CoReSi$_2$(001) surface (P2$_1$) (14.0 Å film) was studied in PBE (remark: doubtful: it includes the strain energy of another functional's geometry), where its γ$_{surf}$ equals 2.37 J m⁻².

Within PBE+D3(BJ), Bi2Sb2SeTe5 (P-1) is found to have an a-axis lattice constant of 4.292 Å, a b of 7.420 Å and a lattice parameter c of 10.31 Å.

Within PBEsol, AgCoCu (P3m1) (remark: not the ground state) is found to have an a-axis lattice constant of 2.639 Å and a lattice parameter c of 6.454 Å.

Within r2SCAN, a neutral vacant phosphorus site in zinc-blende indium phosphide (F$\bar{4}$3m) (32-atom cell) is found to have an avg. 1NN radial relaxation around the defect (+ outward, − inward) of -0.220 Å and a maximum host-atom displacement of 0.220 Å.